Computed values

Task: estimate the HSE06 result for a neutral Co vacancy (13-fold site) in Co3Cu3Al8 (P-1) (28-atom cell, from the pure elements) (remark: doubtful: it includes the strain energy of another functional's geometry).
Answer: formation energy 0.88 eV

Q: What does HSE06 give for a Li-on-In substitution in D022 Pd₃In (1 out of 8)?
A: The density of states within about 0.4 eV of the Fermi level is 0.341 states/eV per atom.

Task: estimate the optPBE-vdW result for an As-on-P substitution in SrMgPd₅P₂ (No. 123) (1 out of 8).
Answer: density of states within about 0.4 eV of the Fermi level 0.366 states/eV per atom

Task: estimate the r2SCAN result for Hf₃Co (No. 63).
Answer: volume 19.1 Å³/atom